Simulation summary

Calculations on Pb2Sr6SO in Fm-3m, No. 225 with SOGGA11 (remark: doubtful: the cell and its end members may not have kept one structure) yield a mixing enthalpy with respect to Pm-3m Sr3PbO and Pm-3m Sr3PbS of 1.891 meV/atom.